Simulation summary

Mg$_{2}$NbN$_{3}$ in C2/c, monoclinic, Mg-on-Nb antisite by r²SCAN with HSE06 band edges → (-2/-3) CTL above the VBM 0.99 eV, (-2/-3) CTL below the CBM 1.31 eV
ZnTaO$_{3}$ (010) in P-1, triclinic, Ta-terminated, with a half-occupied layer of O and Zn beneath, from the bulk band edges by r2SCAN meta-GGA → ionization potential 6.70 eV
zircon-type scandium orthovanadate in I4$_{1}$/amd, tetragonal, O interstitial by r²SCAN with HSE06 band edges → unpaired electron count at charge +2 0.00, unpaired electron count at charge +1 1, unpaired electron count at charge 0 0.00, unpaired electron count at charge -2 0.00
antiperovskite Sc$_{3}$SnC (100), Sc$_{2}$C-terminated, with ScSn beneath by r2SCAN meta-GGA → WF 3.51 eV
rock-salt lead monotelluride (111), terminated by a half-occupied layer of Pb, with Te beneath by r²SCAN+rVV10 → isotropic part of the surface stress tensor (positive for tension) 0.3 N/m
germanium diphosphide in Pbam, orthorhombic, N substitutional on P, Wyckoff site 4h, x = 0.05, y = 0.9, z = 0.5, growth conditions giving the lowest defect formation energy by r²SCAN+rVV10 with HSE06 band edges → formation energy at the VBM for charge state 0 1.38 eV
Rb$_{2}$AgNbS$_{4}$ in Fddd, orthorhombic, Ag-on-Nb antisite by r²SCAN+rVV10 with HSE06 band edges → unpaired electron count at charge +1 1, unpaired electron count at charge 0 0.00, unpaired electron count at charge -1 1, unpaired electron count at charge -2 0.00
Sc$_{4}$C$_{3}$ (100) in I-43d, cubic, terminated by a half-occupied layer of C, with 2 Sc beneath, from the bulk band edges by HSE06 hybrid DFT → ionization potential 3.19 eV